Computed values

DFT-r2SCAN run on fluorite protactinium dioxide finished: minimum protactinium–oxygen bond distance d_min = 2.35 Å
r2SCAN+rVV10 run on Ba(OH)₂·H₂O (space group Pmc2₁, no. 26) finished: minimum oxygen–hydrogen bond distance d_min = 0.97 Å, minimum barium–oxygen bond distance d_min = 2.78 Å
DFT-r2SCAN run on Ca₆In₂O (space group Fm3̄m, no. 225) finished: minimum calcium–oxygen bond distance d_min = 2.39 Å, minimum calcium–indium bond distance d_min = 3.52 Å
r2SCAN+rVV10 run on CrMoSe₄ (space group P6̄m2, no. 187) finished: minimum chromium–selenium bond distance d_min = 2.47 Å, minimum molybdenum–selenium bond distance d_min = 2.53 Å
DFT-r2SCAN run on SrGeO₄H₂ (space group I4̄2d, no. 122) finished: minimum oxygen–hydrogen bond distance d_min = 1.21 Å, minimum germanium–oxygen bond distance d_min = 1.76 Å, minimum strontium–oxygen bond distance d_min = 2.57 Å
DFT-r2SCAN run on CuScSe₂ (space group C2/m, no. 12) finished: minimum copper–selenium bond distance d_min = 2.42 Å, minimum scandium–selenium bond distance d_min = 2.68 Å
DFT-r2SCAN run on AlTi₃N₂ (space group P6₃/mmc, no. 194) finished: minimum titanium–nitrogen bond distance d_min = 2.07 Å, minimum aluminum–titanium bond distance d_min = 2.82 Å
DFT-r2SCAN run on SrAlGeH (space group P3m1, no. 156) finished: minimum aluminum–hydrogen bond distance d_min = 1.73 Å, minimum aluminum–germanium bond distance d_min = 2.50 Å, minimum strontium–hydrogen bond distance d_min = 2.51 Å
r2SCAN+rVV10 run on CdZnTeSe (space group Cc, no. 9) finished: minimum zinc–selenium bond distance d_min = 2.46 Å, minimum zinc–tellurium bond distance d_min = 2.63 Å, minimum cadmium–selenium bond distance d_min = 2.65 Å
r2SCAN+U run on manganese(II) hexafluoroarsenate (space group I4̄2d, no. 122) finished: minimum arsenic–fluorine bond distance d_min = 1.69 Å, minimum manganese–fluorine bond distance d_min = 2.15 Å
DFT-r2SCAN run on Ca₂Mg(BO₃)₂ (space group C2/m, no. 12) finished: minimum boron–oxygen bond distance d_min = 1.36 Å, minimum magnesium–oxygen bond distance d_min = 2.06 Å, minimum calcium–oxygen bond distance d_min = 2.44 Å
DFT-r2SCAN run on CsSbO₂ (space group C2/c, no. 15) finished: minimum antimony–oxygen bond distance d_min = 1.97 Å, minimum cesium–oxygen bond distance d_min = 3.00 Å